The (11-20) surface of HgCdTe2 in R3m was studied in r²SCAN+rVV10, where its γ_surf equals 0.31 J/m². Within r2SCAN, the (12-32) surface of CrSn6Ge6Te13 in R3 is found to have a γ_surf of 0.25 J/m². Within r2SCAN, TlBiS2(10-14) surface in P6_3/mmc is found to have a γ_surf of 0.27 J/m². Within r2SCAN, the (10-11) surface of NaLa7Zr6N14 in R-3 is found to have a γ_surf of 0.99 J/m². Cu(NO3)2(100) surface in P4_12_12 was studied in r²SCAN+U+rVV10 (remark: perhaps lowered by a distortion), where its γ_surf equals 0.08 J/m². The (103) surface of BaY2Te4 in I-42d was studied in r²SCAN+rVV10, where its γ_surf equals 0.64 J/m². The (121) surface of LiRh4In5 in P4/m was studied in r²SCAN+rVV10, where its γ_surf equals 1.33 J/m². Sc3Zr4Ir4Cu3Sn3Sb4(112) surface in C2 was studied in r2SCAN (remark: may be polar), where its γ_surf equals 1.62 J/m².